{"formula": "sodium niobium sulfide NaNbS6", "sg": "Cc", "xc": "r2SCAN", "remark": "signs depend on the cell's orientation", "second-harmonic coefficient (d11) [pm/V]": 11.0, "second-harmonic coefficient (d32) [pm/V]": -5.42, "second-harmonic coefficient (d33) [pm/V]": -3.91, "second-harmonic coefficient (d13) [pm/V]": 3.59, "second-harmonic coefficient (d12) [pm/V]": -3.00, "second-harmonic coefficient (d31) [pm/V]": -0.53}
{"formula": "SrNiTeO6", "sg": "P312", "xc": "r2SCAN", "remark": "signs depend on the cell's orientation", "second-harmonic coefficient (d22) [pm/V]": 13.7}